DFT results

DFT (PBEsol) predicts that zinc-blende hafnium(IV) carbide in F-43m, #216 (under uniaxial strain of -1.5% in the [001] direction) (remark: doubtful: the gap is so narrow that the bands may be inverted) has an electron band mass of 0.68 m₀.
PBEsol+U predicts that TiO2 (titanium(IV) oxide) in P3_221, #154 has an electron band mass of 1.28 m₀. Measurements on TiO2 (anatase, I41/amd) find an electron mass of 1 m_e (single crystal).
DFT (PBEsol) predicts that TiSiO4 (titanium orthosilicate) in P2, #3 (under uniaxial strain of -2.4% in the [010] direction) has an electron band mass of 1.68 m₀.
r2SCAN+rVV10 predicts that LiNbO3 (lithium metaniobate) in C2/m, #12 (under uniaxial strain of +1% in the [010] direction) (remark: doubtful) has an electron band mass of 1.36 m₀.
WC predicts that BaAg2SnS4 in I222, #23 has an electron band mass of 0.29 m₀.
DFT (PBEsol) predicts that GeSi7 in I-42m (on the lattice of SnSi7) has an electron band mass of 0.33 m₀.
r2SCAN meta-GGA predicts that Mg4SnSeTe4 in R3m, #160 has an electron band mass of 0.24 m₀.
GLLB-SC predicts that K2PtC2 in P-3m1, #164 (under biaxial strain of +2% in the (0001) plane) (remark: doubtful: the differences between the cells may be largely numerical noise or rounding) has an electron band mass of 0.36 m₀.